Simulation summary

Compound; Symmetry; Method; Formation energy [eV atom⁻¹]
Heusler Mn2VGa; Fm-3m; DFT-LDA; -0.20